At the rVV10 level, InBr2I in #12 (remark: without LO-TO splitting) shows a highest Γ-point phonon frequency of 152 1/cm.

According to r²SCAN, Mo4SnGeC2 in #187 has an enthalpy of formation of -0.05 eV/atom.

According to GGA-PBEsol, cobalt aluminum germanide (Co4Al3Ge) in #123 (-3% biaxial strain in (001), no Poisson relaxation) (remark: without LO-TO splitting) has a highest Γ-point phonon frequency of 435 1/cm.

At the r²SCAN level, the Co-Pd compound CoPd5 in #189 (remark: doubtful: the run may have ended in a false, metastable or unconverged electronic or spin state; without LO-TO splitting) shows a highest Γ-point phonon frequency of 191 1/cm.

According to HSE, cobalt hafnium silicide (Co2HfSi2) in #139 (-1% equibiaxial strain in (110)) has a volume of 12.8 A^3/atom.

At the TASK level, Mg2Zn3S4Se in #160 shows an electron effective mass m* of 0.26 m0.

At the SOGGA11 level, Zn3SSe2 in #36 shows an enthalpy of formation of -0.60 eV/atom.

At the WC level, tungsten gallium carbide (W2GaC) in #160 shows a density of electronic states g(E) within roughly 0.2 eV on either side of the Fermi level of 0.625 states/eV per atom and a mean magnitude of the group velocity on the Fermi surface of 4.361 10⁵ m/s.

At the PET-OMat-S (machine-learned potential) level, InSn2 in I4/mmm (remark: doubtful: it relaxed to a cell whose proportions differ from the given one's by over 8%) shows an enthalpy of formation of 0.02 eV/atom.

At the r²SCAN level, the Ti-Nb-Al compound Ti2NbAl9 in #69 shows an average distance from Nb to its 12 nearest neighbors of 2.822 Å.

According to MACE-MPA-0 (machine-learned potential), B3AlP2Sb2 in P3m1 has a lowest zone-centre optic mode frequency (negative when imaginary) of 69.92 1/cm.

According to HSE, Ba2AlO3Br in #129 has an electron effective mass m* of 0.50 m0.

According to GGA-PBEsol, indium zinc fluoride (InZnF3) in #221 (remark: without LO-TO splitting) has a highest Γ-point phonon frequency of 369 1/cm.

At the HSE level, Hg2SnSiAs4 in #121 shows an elastic constant C33 of 91.97 GPa, an elastic constant C44 of 39.77 GPa, a polycrystalline Poisson's ratio ν (Hill average) of 0.292, a longitudinal wave velocity of the polycrystalline aggregate of 3.883 km s⁻¹, a polycrystalline transverse sound velocity of 2.106 km s⁻¹ and a Debye temperature derived from elastic moduli of 235.6 K.

According to HSE, Mg3IrAu2 in P4/mmm (remark: without LO-TO splitting) has a highest Γ-point phonon frequency of 332 1/cm.

According to r²SCAN, calcium niobium oxide (CaNb2O5) in #59 (remark: without LO-TO splitting) has a highest Γ-point phonon frequency of 823 1/cm.

According to MS0, the Pt-Cu-Al compound PtCuAl4 in #166 has a density of electronic states g(E) within roughly 0.2 eV on either side of the Fermi level of 0.336 states/eV per atom.

At the HSE level, Hf2CSi in #194 shows an elastic constant C33 of 323.7 GPa, an elastic constant C44 of 131.6 GPa, a polycrystalline Poisson's ratio ν (Hill average) of 0.221, a longitudinal wave velocity of the polycrystalline aggregate of 5.557 km s⁻¹, a polycrystalline transverse sound velocity of 3.326 km s⁻¹ and a Debye temperature derived from elastic moduli of 439.9 K.

At the MS1 level, strontium titanium niobium oxide (Sr2TiNbO6) in #87 (lattice parameters set to Sr2AlNbO6 values) shows a density of electronic states g(E) within roughly 0.2 eV on either side of the Fermi level of 0.203 states/eV per atom.

According to PET-OMat-S (machine-learned potential), IST (In3SbTe2) in #71 (remark: without LO-TO splitting) has a highest Γ-point phonon frequency of 109 1/cm.

At the rev-vdW-DF2 level, WSTe in #160 (at 1.5 GPa) shows a volume of 20.8 A^3/atom.

At the r²SCAN level, germanium disulfide (GeS2) in #122 (-1.2% equibiaxial strain in (110)) shows a strain-induced change in total energy of 1.044 meV atom⁻¹ and a mean in-plane stress σ∥ (positive = tensile) of -0.580 GPa.

At the DD-PBE0 level, carbon dioxide (CO2) in #166 shows a calculated lowest direct bandgap of 12.79 eV.

At the r²SCAN level, BiCuO4 in Cmmm shows a volume of 11.7 A^3/atom.

At the PET-OMat-S (machine-learned potential) level, AuAg3 in P-6m2 shows an enthalpy of formation of -0.03 eV/atom.

At the GGA-PBEsol level, TlInBi2O8 in C2/m shows an enthalpy of formation of -0.77 eV/atom.

According to rVV10+SOC, Ga3AlP2Sb2 in #35 has a volume of 25.5 A^3/atom.

According to HSE06+D3, C2BiO3 in #12 (-1.6% equibiaxial strain in (100)) has a calculated electronic band gap of 3.50 eV.

According to r²SCAN, NbWMo4 in Cmm2 has an electron-phonon interaction constant lambda of 0.316 and a mean free path of electrons at 300 K of 14.53 nm.

At the GGA-PBEsol level, VPd2 in Immm (-2.4% uniaxial strain along [001]) shows a density of electronic states g(E) within roughly 0.2 eV on either side of the Fermi level of 0.819 states/eV per atom, a mean magnitude of the group velocity on the Fermi surface of 4.094 10⁵ m/s, a strain-induced change in total energy of 5.892 meV atom⁻¹ and a σ (uniaxial, tension positive) of -5.885 GPa.

In the lab, unstrained LaAlO3 (perovskite, R-3c) shows a band gap of 5.6 eV. At the r²SCAN50+SOC level, rhombohedral perovskite lanthanum aluminate ([1-100] axis strained uniaxially by +2.4%) shows a calculated electronic band gap of 8.14 eV.

At the r²SCAN+SOC level, the W-Ir-Al compound WIr4Al3 in #123 shows a volume of 13.7 A^3/atom.